Q: What does r2SCAN+rVV10 give for Sc3InSe4 in Pmm2?
A: The calculated electronic band gap is 0.0 eV.

Q: What does HSE give for Cu2P2O7 in P-1?
A: The calculated electronic band gap is 4.0 eV.

Task: estimate the HSE result for Rb3SmSb2 in Ia-3 (remark: 4f levels left out).
Answer: calculated electronic band gap 1.8 eV

Q: What does r2SCAN+U give for ZrTi2O5 in P21/c?
A: The calculated electronic band gap is 1.1 eV.